Computed values

Compound & Symmetry & System & Functional & Remark & Result & measured \\
\hline
silicon carbide & R3m, rhombohedral & point defect Bi$_{\mathrm{Si}}$, +2% (111) epitaxial strain, dopant fraction 1/16 & HSE06+D3(BJ) & - & theoretical largest gap near E$_F$ 2.120 eV; theoretical highest occupied to lowest unoccupied eigenvalue gap 0.000 eV & undoped SiC (phase not stated): band gap = 3.26 eV \\
Al8P3As5 & Cm & neutral Al vacancy (site 1 of 8), 32-atom cell & HSEsol & doubtful: the moment doesn't fit the electron count, so bands are partly filled on this k-mesh & theoretical largest gap near E$_F$ 0.725 eV; theoretical highest occupied to lowest unoccupied eigenvalue gap 0.000 eV; total spin moment m$_s$ of the cell 1.499 μB; maximum local spin moment 0.283 μB & - \\
GeSi$_5$ & P2/m, monoclinic & point defect Al$_{\mathrm{Ge}}$, 1 of 4 replaced & r2SCAN & - & theoretical largest gap near E$_F$ 0.531 eV; theoretical highest occupied to lowest unoccupied eigenvalue gap 0.000 eV & - \\
Ge$_5$Si$_7$ & R3, rhombohedral & point defect Sn$_{\mathrm{Ge}}$ (site 5 of 5), 1 of 10 replaced & LDA & - & theoretical largest gap near E$_F$ 0.329 eV; theoretical highest occupied to lowest unoccupied eigenvalue gap 0.329 eV & - \\
Y$_3$AlN$_4$ & P$\bar{4}$3m, cubic & point defect V$_{\mathrm{Al}}$ (q = 0), calculated in a cell of 32 atoms & PBE & doubtful: the moment doesn't fit the electron count, so bands are partly filled on this k-mesh & theoretical largest gap near E$_F$ 1.699 eV; theoretical highest occupied to lowest unoccupied eigenvalue gap 0.000 eV & - \\
ordered W$_{0.5}$Mo$_{0.5}$S$_{1.5}$Te$_{0.5}$ & P3m1, trigonal & - & HSE06 & - & theoretical largest gap near E$_F$ 0.698 eV; theoretical highest occupied to lowest unoccupied eigenvalue gap 0.698 eV & - \\
Sb$_6$SSe$_4$Te$_4$ & Cm, monoclinic & point defect V$_{\mathrm{Se}}$ (q = 0) (3-fold site), calculated in a cell of 30 atoms & r2SCAN+D4 & - & theoretical largest gap near E$_F$ 0.631 eV; theoretical highest occupied to lowest unoccupied eigenvalue gap 0.631 eV & - \\
ordered MoS$_{0.5}$SeTe$_{0.5}$ & P3m1, trigonal & - & HSE06@PBE & - & theoretical largest gap near E$_F$ 0.950 eV; theoretical highest occupied to lowest unoccupied eigenvalue gap 0.950 eV & - \\
rock-salt PbTe & Fm-3m & Sb substituting for Pb, 1 in 16 & LDA & - & theoretical largest gap near E$_F$ 0.334 eV; theoretical highest occupied to lowest unoccupied eigenvalue gap 0.000 eV & undoped PbTe (cubic, Fm-3m): band gap = 0.31 eV (298 K) \\
NbVO5 & Cm & neutral Nb-on-V antisite, 28-atom cell & PBEsol & - & theoretical largest gap near E$_F$ 1.681 eV; theoretical highest occupied to lowest unoccupied eigenvalue gap 1.681 eV & - \\
Ge3Si3N8 & R-3m & neutral Si vacancy (6-fold site), 28-atom cell & PBE+D3(BJ) & - & theoretical largest gap near E$_F$ 0.845 eV; theoretical highest occupied to lowest unoccupied eigenvalue gap 0.000 eV & - \\
Ruddlesden–Popper Sr3Ti2O7 & I4/mmm & - & B3LYP & - & theoretical largest gap near E$_F$ 3.667 eV; theoretical highest occupied to lowest unoccupied eigenvalue gap 3.667 eV & band gap = 3.2 eV (layered perovskite) \\
GaB$_2$As$_3$ & Cm, monoclinic & - & r2SCAN & - & theoretical largest gap near E$_F$ 0.860 eV; theoretical highest occupied to lowest unoccupied eigenvalue gap 0.860 eV & - \\
Sc$_2$Ti$_2$O$_7$ & C2/m, monoclinic & - & HSE03 & - & theoretical largest gap near E$_F$ 5.057 eV; theoretical highest occupied to lowest unoccupied eigenvalue gap 5.057 eV & - \\
ordered Sn$_{0.25}$Ge$_{0.25}$Si$_{0.5}$O$_2$ & Pmmm, orthorhombic & point defect In$_{\mathrm{Sn}}$, 1 of 4 replaced & PBE & - & theoretical largest gap near E$_F$ 1.901 eV; theoretical highest occupied to lowest unoccupied eigenvalue gap 0.000 eV & - \\
Al$_2$AsPO$_8$ & P222, orthorhombic & point defect O$_{\mathrm{i}}$ (q = 0), calculated in a cell of 24 atoms & HSE06@PBE & - & theoretical largest gap near E$_F$ 5.185 eV; theoretical highest occupied to lowest unoccupied eigenvalue gap 5.185 eV & - \\